DFT results

a collision-limit estimate on PBE0-D3(BJ) gives the gas-phase reaction BF3(thf) → BF3 + THF (thf: tetrahydrofuran) (remark: not checked against measurements) a log10 of an upper bound on the high-pressure rate constant in s⁻¹ (200 °C) of 11.2 and a log10 of an upper bound on the high-pressure rate constant in s⁻¹ (300 °C) of 12.4. a collision-limit estimate on CCSD(T)//PBE0-D3(BJ) predicts that the gas-phase reaction Cu(hfac)(C2H4) → Cu(hfac) + C2H4 (hfac: hexafluoroacetylacetonato) (remark: not checked against measurements) has a log10 of an upper bound on the high-pressure rate constant in s⁻¹ (200 °C) of -0.2, a log10 of an upper bound on the high-pressure rate constant in s⁻¹ (300 °C) of 3.1 and a log10 of an upper bound on the high-pressure rate constant in s⁻¹ (400 °C) of 5.3. a collision-limit estimate on CCSD(T)//PBE0-D3(BJ) predicts that the gas-phase reaction AsH2(NHMe) → AsH2 + NHMe (remark: not checked against measurements) has a log10 of an upper bound on the high-pressure rate constant in s⁻¹ (200 °C) of -8.8, a log10 of an upper bound on the high-pressure rate constant in s⁻¹ (300 °C) of -4.0 and a log10 of an upper bound on the high-pressure rate constant in s⁻¹ (400 °C) of -0.7. a collision-limit estimate on ωB97M-V//PBE0-D3(BJ) predicts that the gas-phase reaction Ag(iPr-amd) → Ag + iPr-amd (iPr-amd: N,N'-diisopropylacetamidinato) (remark: not checked against measurements) has a log10 of an upper bound on the high-pressure rate constant in s⁻¹ (200 °C) of -6.2, a log10 of an upper bound on the high-pressure rate constant in s⁻¹ (300 °C) of -2.2 and a log10 of an upper bound on the high-pressure rate constant in s⁻¹ (400 °C) of 0.7. a collision-limit estimate on ωB97M(2)//PBE0-D3(BJ) predicts that the gas-phase reaction TaCl4(OMe) → TaCl4 + OMe (remark: not checked against measurements) has a log10 of an upper bound on the high-pressure rate constant in s⁻¹ (200 °C) of -24.9, a log10 of an upper bound on the high-pressure rate constant in s⁻¹ (300 °C) of -17.3 and a log10 of an upper bound on the high-pressure rate constant in s⁻¹ (400 °C) of -11.9. a collision-limit estimate on r²SCAN-D4//PBE0-D3(BJ) gives the gas-phase reaction [BiF3]2 → 2 BiF3 (remark: not checked against measurements) a log10 of an upper bound on the high-pressure rate constant in s⁻¹ (200 °C) of 9.0, a log10 of an upper bound on the high-pressure rate constant in s⁻¹ (300 °C) of 10.5 and a log10 of an upper bound on the high-pressure rate constant in s⁻¹ (400 °C) of 11.6. a collision-limit estimate on r²SCAN-D4//PBE0-D3(BJ) predicts that the gas-phase reaction SnCl3(NEt2) → SnCl3 + NEt2 (remark: not checked against measurements) has a log10 of an upper bound on the high-pressure rate constant in s⁻¹ (200 °C) of -4.1, a log10 of an upper bound on the high-pressure rate constant in s⁻¹ (300 °C) of 0.1 and a log10 of an upper bound on the high-pressure rate constant in s⁻¹ (400 °C) of 3.0. a collision-limit estimate on CCSD(T)//PBE0-D3(BJ) predicts that the gas-phase reaction Ta(NH2)5 → Ta(NH2)4 + NH2 (remark: not checked against measurements) has a log10 of an upper bound on the high-pressure rate constant in s⁻¹ (200 °C) of -20.4, a log10 of an upper bound on the high-pressure rate constant in s⁻¹ (300 °C) of -13.7 and a log10 of an upper bound on the high-pressure rate constant in s⁻¹ (400 °C) of -9.0. a collision-limit estimate on CCSD(T)//PBE0-D3(BJ) predicts that the gas-phase reaction ZnMe(SH) → ZnMe + SH (remark: not checked against measurements) has a log10 of an upper bound on the high-pressure rate constant in s⁻¹ (200 °C) of -24.2, a log10 of an upper bound on the high-pressure rate constant in s⁻¹ (300 °C) of -17.0 and a log10 of an upper bound on the high-pressure rate constant in s⁻¹ (400 °C) of -12.0. a collision-limit estimate on CCSD(T)//PBE0-D3(BJ) gives the gas-phase reaction Fe(C6H6)(C4H6) → Fe(C4H6) + C6H6 (C4H6: butadiene) (remark: not checked against measurements; a large T1 diagnostic; the program warned about an electronic state) a log10 of an upper bound on the high-pressure rate constant in s⁻¹ (200 °C) of -10.6, a log10 of an upper bound on the high-pressure rate constant in s⁻¹ (300 °C) of -5.2 and a log10 of an upper bound on the high-pressure rate constant in s⁻¹ (400 °C) of -1.4. a collision-limit estimate on r²SCAN-D4//PBE0-D3(BJ) predicts that the gas-phase reaction W(C6H6)2 → W(C6H6) + C6H6 (remark: not checked against measurements; a ground state's spin is unsure) has a log10 of an upper bound on the high-pressure rate constant in s⁻¹ (200 °C) of -22.5, a log10 of an upper bound on the high-pressure rate constant in s⁻¹ (300 °C) of -15.1 and a log10 of an upper bound on the high-pressure rate constant in s⁻¹ (400 °C) of -10.0. a collision-limit estimate on PBE0-D3(BJ) gives the gas-phase reaction GeCl2(OH)2 → GeCl2(OH) + OH (remark: not checked against measurements) a log10 of an upper bound on the high-pressure rate constant in s⁻¹ (200 °C) of -25.7, a log10 of an upper bound on the high-pressure rate constant in s⁻¹ (300 °C) of -18.0 and a log10 of an upper bound on the high-pressure rate constant in s⁻¹ (400 °C) of -12.6. a collision-limit estimate on ωB97M(2)//PBE0-D3(BJ) predicts that the gas-phase reaction Ga(iPr-fmd)3 → Ga(iPr-fmd)2 + iPr-fmd (iPr-fmd: N,N'-diisopropylformamidinato) (remark: not checked against measurements) has a log10 of an upper bound on the high-pressure rate constant in s⁻¹ (200 °C) of -18.3, a log10 of an upper bound on the high-pressure rate constant in s⁻¹ (300 °C) of -11.2 and a log10 of an upper bound on the high-pressure rate constant in s⁻¹ (400 °C) of -6.2. a collision-limit estimate on ωB97M-V//PBE0-D3(BJ) gives the gas-phase reaction [BaMe2]2 → 2 BaMe2 (remark: not checked against measurements) a log10 of an upper bound on the high-pressure rate constant in s⁻¹ (200 °C) of -2.4, a log10 of an upper bound on the high-pressure rate constant in s⁻¹ (300 °C) of 1.4 and a log10 of an upper bound on the high-pressure rate constant in s⁻¹ (400 °C) of 4.1. a collision-limit estimate on ωB97M-V//PBE0-D3(BJ) gives the gas-phase reaction Cr(CO)5(SMe2) → Cr(CO)5 + Me2S (remark: not checked against measurements) a log10 of an upper bound on the high-pressure rate constant in s⁻¹ (200 °C) of 4.4, a log10 of an upper bound on the high-pressure rate constant in s⁻¹ (300 °C) of 6.9 and a log10 of an upper bound on the high-pressure rate constant in s⁻¹ (400 °C) of 8.6. a collision-limit estimate on ωB97M-V//PBE0-D3(BJ) predicts that the gas-phase reaction GeMe2Cl2 → GeMe2Cl + Cl (remark: not checked against measurements) has a log10 of an upper bound on the high-pressure rate constant in s⁻¹ (200 °C) of -28.5, a log10 of an upper bound on the high-pressure rate constant in s⁻¹ (300 °C) of -20.6 and a log10 of an upper bound on the high-pressure rate constant in s⁻¹ (400 °C) of -14.9. a collision-limit estimate on r²SCAN-D4//PBE0-D3(BJ) predicts that the gas-phase reaction Ru(tfac)3 → Ru(tfac)2 + tfac (tfac: trifluoroacetylacetonato) (remark: not checked against measurements) has a log10 of an upper bound on the high-pressure rate constant in s⁻¹ (200 °C) of -16.1, a log10 of an upper bound on the high-pressure rate constant in s⁻¹ (300 °C) of -9.5 and a log10 of an upper bound on the high-pressure rate constant in s⁻¹ (400 °C) of -4.9. a collision-limit estimate on ωB97M-V//PBE0-D3(BJ) gives the gas-phase reaction Mo(C6H6)2 → Mo(C6H6) + C6H6 (remark: not checked against measurements; unsure, as CCSD(T) disagrees) a log10 of an upper bound on the high-pressure rate constant in s⁻¹ (200 °C) of -16.8, a log10 of an upper bound on the high-pressure rate constant in s⁻¹ (300 °C) of -10.5 and a log10 of an upper bound on the high-pressure rate constant in s⁻¹ (400 °C) of -6.2. a collision-limit estimate on CCSD(T)//PBE0-D3(BJ) gives the gas-phase reaction SiCl3(OiPr) → SiCl3 + OiPr (remark: not checked against measurements) a log10 of an upper bound on the high-pressure rate constant in s⁻¹ (200 °C) of -36.1, a log10 of an upper bound on the high-pressure rate constant in s⁻¹ (300 °C) of -26.3 and a log10 of an upper bound on the high-pressure rate constant in s⁻¹ (400 °C) of -19.4. a collision-limit estimate on ωB97M-V//PBE0-D3(BJ) predicts that the gas-phase reaction Sn(NH2)2(NMe2)2 → Sn(NH2)(NMe2)2 + NH2 (remark: not checked against measurements) has a log10 of an upper bound on the high-pressure rate constant in s⁻¹ (200 °C) of -14.4, a log10 of an upper bound on the high-pressure rate constant in s⁻¹ (300 °C) of -8.6 and a log10 of an upper bound on the high-pressure rate constant in s⁻¹ (400 °C) of -4.6. a collision-limit estimate on r²SCAN-D4//PBE0-D3(BJ) gives the gas-phase reaction AlMe3(SMe2) → AlMe3 + Me2S (remark: not checked against measurements) a log10 of an upper bound on the high-pressure rate constant in s⁻¹ (200 °C) of 9.6, a log10 of an upper bound on the high-pressure rate constant in s⁻¹ (300 °C) of 10.9 and a log10 of an upper bound on the high-pressure rate constant in s⁻¹ (400 °C) of 11.9. a collision-limit estimate on r²SCAN-D4//PBE0-D3(BJ) gives the gas-phase reaction Pd(dmamp)2 → Pd(dmamp) + dmamp (dmamp: 1-dimethylamino-2-methyl-2-propoxo) (remark: not checked against measurements) a log10 of an upper bound on the high-pressure rate constant in s⁻¹ (200 °C) of -20.4, a log10 of an upper bound on the high-pressure rate constant in s⁻¹ (300 °C) of -12.8 and a log10 of an upper bound on the high-pressure rate constant in s⁻¹ (400 °C) of -7.5. a collision-limit estimate on ωB97M(2)//PBE0-D3(BJ) gives the gas-phase reaction ScEt3 → ScEt2 + Et (remark: not checked against measurements) a log10 of an upper bound on the high-pressure rate constant in s⁻¹ (200 °C) of -11.9, a log10 of an upper bound on the high-pressure rate constant in s⁻¹ (300 °C) of -6.5 and a log10 of an upper bound on the high-pressure rate constant in s⁻¹ (400 °C) of -2.6. a collision-limit estimate on r²SCAN-D4//PBE0-D3(BJ) predicts that the gas-phase reaction Ru(EtCp)Et(CO)2 → Ru(EtCp)(CO)2 + Et (remark: not checked against measurements) has a log10 of an upper bound on the high-pressure rate constant in s⁻¹ (200 °C) of -1.6, a log10 of an upper bound on the high-pressure rate constant in s⁻¹ (300 °C) of 2.3 and a log10 of an upper bound on the high-pressure rate constant in s⁻¹ (400 °C) of 5.0.